## Rh/Pd/Au(111) (ε = +2%, T = 400 °C, p = 100 Pa)
PBE results
activation energy for O + H: 1.53 eV
activation energy for OH + H: 1.51 eV